Computed values

At the DFT-PBEsol level, sulfur substituting for tellurium (8-fold site) in tetragonal Ni₆GeTe₂ (space group I4mm, no. 107) (sublattice concentration 1/8) shows a density of states within about 0.4 eV of the Fermi energy of 0.637 states/eV per atom.